According to rev-vdW-DF2, Ni(CO)4 adsorbed on (110)-oriented, Al/Ni-terminated NiAl after predeposition of 12.8 Al atoms per nm² (0.94 nm² cell) (remark: the surface itself rearranges; an adsorbed state may be short-lived) has a minimum adsorbate–surface Ni–Al distance of 2.48 Å, a minimum adsorbate–surface C–Al distance of 2.03 Å, a minimum adsorbate–surface O–Al distance of 1.85 Å, a r_max(Ni–C), adsorbate-internal bonds of 2.15 Å and a r_max(C–O), adsorbate-internal bonds of 1.53 Å.